Calculated properties

PBE0-D3(BJ) predicts that the gas-phase reaction Sn(NMe2)3(OiPr) → Sn(NMe2)2(OiPr) + NMe2 has a reactant Sn-N distance to the leaving group of 2.019 Å, a total Wiberg-Mayer bond order to the leaving ligand of 0.77, a relaxed force constant of the dissociating bond of 255 N/m, a Q$_{Bader}$(L), L = leaving ligand, reactant geometry of -0.53 e and an electronic bond dissociation energy without fragment relaxation of 251 kJ mol⁻¹.
PBE0-D3(BJ) predicts that the gas-phase reaction SnF4(NH3) → SnF4 + NH3 has a reactant Sn-N distance to the leaving group of 2.257 Å, a total Wiberg-Mayer bond order to the leaving ligand of 0.40, a relaxed force constant of the dissociating bond of 110 N/m, a Q$_{Bader}$(L), L = leaving ligand, reactant geometry of 0.18 e and an electronic bond dissociation energy without fragment relaxation of 164 kJ mol⁻¹.
PBE0-D3(BJ) predicts that the gas-phase reaction Sn(NH2)2(NMe2)2 → Sn(NH2)(NMe2)2 + NH2 has a reactant Sn-N distance to the leaving group of 2.028 Å, a total Wiberg-Mayer bond order to the leaving ligand of 0.82, a relaxed force constant of the dissociating bond of 258 N/m, a Q$_{Bader}$(L), L = leaving ligand, reactant geometry of -0.54 e and an electronic bond dissociation energy without fragment relaxation of 323 kJ mol⁻¹.
PBE0-D3(BJ) gives the gas-phase reaction SnMe2(NH2)2 → SnMe2(NH2) + NH2 a reactant Sn-N distance to the leaving group of 2.045 Å, a total Wiberg-Mayer bond order to the leaving ligand of 0.81, a relaxed force constant of the dissociating bond of 246 N/m, a Q$_{Bader}$(L), L = leaving ligand, reactant geometry of -0.57 e and an electronic bond dissociation energy without fragment relaxation of 323 kJ mol⁻¹.
PBE0-D3(BJ) gives the gas-phase reaction SnCl3(NEtMe) → SnCl3 + NEtMe a reactant Sn-N distance to the leaving group of 2.005 Å, a total Wiberg-Mayer bond order to the leaving ligand of 0.83, a relaxed force constant of the dissociating bond of 258 N/m, a Q$_{Bader}$(L), L = leaving ligand, reactant geometry of -0.41 e and an electronic bond dissociation energy without fragment relaxation of 245 kJ mol⁻¹.
PBE0-D3(BJ) gives the gas-phase reaction Sn(NMe2)3(OH) → Sn(NMe2)2(OH) + NMe2 a reactant Sn-N distance to the leaving group of 2.021 Å, a total Wiberg-Mayer bond order to the leaving ligand of 0.77, a relaxed force constant of the dissociating bond of 257 N/m, a Q$_{Bader}$(L), L = leaving ligand, reactant geometry of -0.54 e and an electronic bond dissociation energy without fragment relaxation of 247 kJ mol⁻¹.
PBE0-D3(BJ) gives the gas-phase reaction SnH2(NH2Me) → SnH2 + MeNH2 a reactant Sn-N distance to the leaving group of 2.365 Å, a total Wiberg-Mayer bond order to the leaving ligand of 0.45, a relaxed force constant of the dissociating bond of 82 N/m, a Q$_{Bader}$(L), L = leaving ligand, reactant geometry of 0.11 e and an electronic bond dissociation energy without fragment relaxation of 111 kJ mol⁻¹.
PBE0-D3(BJ) gives the gas-phase reaction SnCl(NMe2)3 → SnCl(NMe2)2 + NMe2 a reactant Sn-N distance to the leaving group of 2.006 Å, a total Wiberg-Mayer bond order to the leaving ligand of 0.82, a relaxed force constant of the dissociating bond of 272 N/m, a Q$_{Bader}$(L), L = leaving ligand, reactant geometry of -0.50 e and an electronic bond dissociation energy without fragment relaxation of 261 kJ mol⁻¹.